Calculations on orthorhombic TiRuPt in Amm2 with r²SCAN yield a mean Bader charge (Ti) of 1.53 e, a mean Bader charge (Ru) of -0.46 e and a mean Bader charge (Pt) of -1.07 e.

With r2SCAN+rVV10, we obtain for orthorhombic Y7AuSe5 in Cmcm a mean Bader charge (Y) of 1.58 e, a mean Bader charge (Au) of -2.73 e and a mean Bader charge (Se) of -1.67 e.

Calculations on tetragonal Mg2IrIn in I-4m2 with r²SCAN yield a mean Bader charge (Mg) of 1.56 e, a mean Bader charge (Ir) of -2.61 e and a mean Bader charge (In) of -0.52 e.

Calculations on rhombohedral HgCd4Po5 in R3m with r2SCAN+rVV10 yield a mean Bader charge (Hg) of 0.05 e, a mean Bader charge (Cd) of 0.49 e and a mean Bader charge (Po) of -0.40 e.

Calculations on monoclinic K2PbCl4F2 in C2/m with r2SCAN+rVV10 yield a mean Bader charge (K) of 0.89 e, a mean Bader charge (Pb) of 1.99 e, a mean Bader charge (Cl) of -0.58 e and a mean Bader charge (F) of -0.72 e.

With r²SCAN, we obtain for hexagonal Nb4GaC3 in P63/mmc a mean Bader charge (Nb) of 1.55 e, a mean Bader charge (Ga) of -0.66 e and a mean Bader charge (C) of -1.84 e.

Calculations on monoclinic Bi5O7(NO3) in P21/c with r²SCAN yield a mean Bader charge (Bi) of 1.92 e, a mean Bader charge (N) of 0.88 e and a mean Bader charge (O) of -1.05 e.

With r²SCAN, we obtain for monoclinic Sc6BiAs2P3 in C2/m a mean Bader charge (Sc) of 1.67 e, a mean Bader charge (Bi) of -1.31 e, a mean Bader charge (As) of -1.67 e and a mean Bader charge (P) of -1.78 e.

With r²SCAN, we obtain for orthorhombic VAl in Cmmm a mean Bader charge (V) of 0.24 e and a mean Bader charge (Al) of -0.24 e.

With r²SCAN, we obtain for Ba2ErBiO6 in C2/m a mean Bader charge (Ba) of 1.59 e, a mean Bader charge (Er) of 2.18 e, a mean Bader charge (Bi) of 2.61 e and a mean Bader charge (O) of -1.33 e.

Calculations on rhombohedral BaIr3Si7 in R-3c with r²SCAN yield a mean Bader charge (Ba) of 1.17 e, a mean Bader charge (Ir) of -1.43 e and a mean Bader charge (Si) of 0.45 e.

With r²SCAN, we obtain for orthorhombic NbRuRhIr in Pmmm a mean Bader charge (Nb) of 1.51 e, a mean Bader charge (Ru) of -0.23 e, a mean Bader charge (Rh) of -0.46 e and a mean Bader charge (Ir) of -0.83 e.

Calculations on LaY9In2 in P4/mmm with r²SCAN yield a mean Bader charge (La) of -0.35 e, a mean Bader charge (Y) of 0.57 e and a mean Bader charge (In) of -2.26 e.

Calculations on LaYCuAg in P4mm with r²SCAN yield a mean Bader charge (La) of 1.20 e, a mean Bader charge (Y) of 1.56 e, a mean Bader charge (Cu) of -1.41 e and a mean Bader charge (Ag) of -1.35 e.

Calculations on monoclinic K2Ce2PuS6 in C2/m with r2SCAN+rVV10 yield a mean Bader charge (K) of 0.82 e, a mean Bader charge (Ce) of 1.94 e, a mean Bader charge (Pu) of 1.87 e and a mean Bader charge (S) of -1.23 e.

Calculations on monoclinic NaLiRhO3 in C2/m with r²SCAN yield a mean Bader charge (Na) of 0.87 e, a mean Bader charge (Li) of 0.91 e, a mean Bader charge (Rh) of 1.56 e and a mean Bader charge (O) of -1.11 e.

Calculations on Rb2LiVI6 in C2/m with r2SCAN+U+rVV10 yield a mean Bader charge (Rb) of 0.85 e, a mean Bader charge (Li) of 0.91 e, a mean Bader charge (V) of 1.47 e and a mean Bader charge (I) of -0.68 e.

Calculations on ScZn5 in C2/m with r²SCAN yield a mean Bader charge (Sc) of 1.48 e and a mean Bader charge (Zn) of -0.30 e.

With r2SCAN+rVV10, we obtain for monoclinic Tl2PaPuSe4 in P2/m a mean Bader charge (Tl) of 0.55 e, a mean Bader charge (Pa) of 1.97 e, a mean Bader charge (Pu) of 1.58 e and a mean Bader charge (Se) of -1.16 e.

With r2SCAN+rVV10, we obtain for Y4Sb2TeSe in P2/m a mean Bader charge (Y) of 1.71 e, a mean Bader charge (Sb) of -1.86 e, a mean Bader charge (Te) of -1.52 e and a mean Bader charge (Se) of -1.58 e.

With r²SCAN, we obtain for tetragonal SrLa8 in I4/mmm a mean Bader charge (Sr) of 0.98 e and a mean Bader charge (La) of -0.12 e.

With r²SCAN, we obtain for orthorhombic Fe3Co in Imma a mean Bader charge (Fe) of 0.07 e and a mean Bader charge (Co) of -0.20 e.

With r²SCAN, we obtain for monoclinic Sr2AuZnN in P21/m a mean Bader charge (Sr) of 1.41 e, a mean Bader charge (Au) of -1.31 e, a mean Bader charge (Zn) of 0.27 e and a mean Bader charge (N) of -1.79 e.

Calculations on monoclinic La3Rh2Ge4 in C2/m with r²SCAN yield a mean Bader charge (La) of 1.56 e, a mean Bader charge (Rh) of -1.07 e and a mean Bader charge (Ge) of -0.63 e.

Calculations on Sc4In3Al in P4/mmm with r²SCAN yield a mean Bader charge (Sc) of 1.26 e, a mean Bader charge (In) of -1.22 e and a mean Bader charge (Al) of -1.37 e.

With r²SCAN, we obtain for hexagonal Zr5TiIn3 in P63/mcm a mean Bader charge (Zr) of 0.81 e, a mean Bader charge (Ti) of 0.47 e and a mean Bader charge (In) of -1.51 e.

With r²SCAN, we obtain for Hf3Rh2Pd in P4/mmm a mean Bader charge (Hf) of 1.60 e, a mean Bader charge (Rh) of -1.66 e and a mean Bader charge (Pd) of -1.50 e.

With r²SCAN, we obtain for orthorhombic V2Co3Ga3 in Immm a mean Bader charge (V) of 0.59 e, a mean Bader charge (Co) of -0.47 e and a mean Bader charge (Ga) of 0.08 e.

Calculations on ScZrAu2Ga2 in P-6m2 with r²SCAN yield a mean Bader charge (Sc) of 1.58 e, a mean Bader charge (Zr) of 1.69 e, a mean Bader charge (Au) of -1.46 e and a mean Bader charge (Ga) of -0.17 e.

Calculations on orthorhombic YScCu2 in Amm2 with r²SCAN yield a mean Bader charge (Y) of 1.51 e, a mean Bader charge (Sc) of 1.46 e and a mean Bader charge (Cu) of -1.48 e.

Calculations on Mg2FeIrO6 in R3 with r2SCAN+U yield a mean Bader charge (Mg) of 1.76 e, a mean Bader charge (Fe) of 1.92 e, a mean Bader charge (Ir) of 2.02 e and a mean Bader charge (O) of -1.24 e.

Calculations on Ni2Ta9S6 in P-62m with r²SCAN yield a mean Bader charge (Ni) of -1.48 e, a mean Bader charge (Ta) of 1.12 e and a mean Bader charge (S) of -1.18 e.